Computed values

[PET-MAD-S 1.6 (machine-learned potential)] (100)-oriented ordered Cd₀.₂Hg₀.₆Zn₀.₂Se surface in Imm2, no. 44, 8.5 Å film: surface formation energy = 0.3 J/m²
[r²SCAN+SOC] Zr4RuAlC2 in P-6m2, (11-20) surface, 8.1 Å film (remark: doubtful: it includes the strain energy of another functional's geometry): surface formation energy = 2.0 J/m²